Simulation summary

crystal	space group	case	functional	hole mass (harmonic mean over directions) [m_e]
MgPb3S4	C2/m	+1% biaxial strain in the (001) plane	DFT (LDA)	0.231